DFT results

Pb3ZrTi2O9 in P4mm, +2.4% uniaxial strain along [001]
functional: DFT-PBE
hole eff. mass (directional harmonic avg.): 0.662 m0
E_strain: 0.486 meV per atom
stress along the uniaxial loading direction (positive for tension): 0.466 GPa

GaAl3P3As in R3m, +2.4% uniaxial strain along [0001]
functional: DFT (LDA)
lattice constant a: 3.857 angstrom
lattice constant c: 38.91 angstrom
calculated density: 3.165 g cm⁻³
average nearest-neighbor distance: 2.376 angstrom
smallest first-neighbour distance of aluminum: 2.370 angstrom
longest Al bond length in the first coordination shell: 2.472 angstrom

ordered InGa₀.₅Al₀.₅O₃ in R3, No. 146
functional: DFT-PBE
hole eff. mass (directional harmonic avg.): 1.820 m0

ScInGa₂O₆ (scandium indium gallium oxide) in R3, No. 146, +0.75% (0001) biaxial strain
functional: SevenNet-0+D3(BJ) (machine-learned potential)
E_strain: 1.298 meV per atom
mean biaxial stress (tension positive): 2.493 GPa

CaZn₃Mn₄O₁₂ (calcium zinc manganese oxide) in Im3̄, No. 204
functional: PBE+U
net magnetic moment μ: 0.6 μ_B/atom

NaGdGa₆ intermetallic in P4/mmm, No. 123
functional: DFT-PBE
volume: 20 Å^3/atom

ordered In₀.₃₇₅Ga₀.₅Al₀.₁₂₅N in Pm, No. 6
functional: PET-OMat-S (machine-learned potential)
enthalpy of formation: -0.4 eV atom⁻¹

ordered Mg₀.₂₅Zn₀.₇₅O in Cc, No. 9
functional: BLYP
volume: 13 Å^3/atom